| Formula | Symmetry | Method | Remark | net magnetic moment μ [μB/atom] |
|---|---|---|---|---|
| PoO2 | No. 225 | r2SCAN | - | 0.0 |
| HfCrB4 | Cmmm | r2SCAN | - | 0.0 |
| LiSr2Si3 | No. 70 | r2SCAN | - | 0.0 |
| K2Ag2GeS4 | No. 70 | r2SCAN+rVV10 | - | 0.0 |
| Ta5Nb3 | No. 123 | r2SCAN | - | 0.0 |
| Ca3Zn3Ga2 | Cmcm | r2SCAN | - | 0.0 |
| rock salt ScS | - | PBEsol | - | 0.0 |
| TlAgTe | Pnma | r2SCAN | - | 0.0 |
| LiYGe | No. 189 | PBEsol | - | 0.0 |
| Be2Ge2As3P | No. 5 | HSE06 | - | 0.0 |
| Ti3BeP2 | No. 62 | r2SCAN+rVV10 | - | 0.0 |
| ZrOsAs | No. 62 | r2SCAN | - | 0.0 |
| RbBaAg2Te4 | No. 107 | r2SCAN | - | 0.0 |
| WRu2Zn | No. 225 | r2SCAN | - | 0.0 |
| CdBeTe2 | No. 122 | HSE06+D3 | - | 0.0 |
| Ce3Ni6Si2 | No. 229 | r2SCAN | - | 0.3 |
| NdYTe2 | R3m | r2SCAN+rVV10 | 4f moments left out | 0.0 |
| Y5Pt3 | No. 193 | r2SCAN | - | 0.0 |
| BaYCuFeO5 | No. 99 | r2SCAN | - | 0.0 |
| SrAl2Te4 | No. 125 | r2SCAN+rVV10 | - | 0.0 |
| Mg2Ag6Al | P42/mnm | r2SCAN | - | 0.0 |
| CsSmZnTe3 | No. 63 | HSE06 | 4f moments left out | 0.0 |
| Bi3InS6 | P21/m | rev-vdW-DF2 | - | 0.0 |
| Cs2In2Sb3 | P21/c | r2SCAN+rVV10 | - | 0.0 |